Calculations on the Co_Cu-C_i pair in cubic Cu (No. 225) (108-site supercell, pair separation 3.11 Å, 3 common host neighbors, C coordinated by 6 Cu) with r²SCAN yield a minimum C-Cu distance of 1.91 angstrom.